First-principles data

1. Al5Mn8MgS (I4/mmm, No. 139): DFT-r2SCAN net spin moment 0.00 μB/atom
2. ThMgN2 (Imma, No. 74): DFT-r2SCAN net spin moment 0.00 μB/atom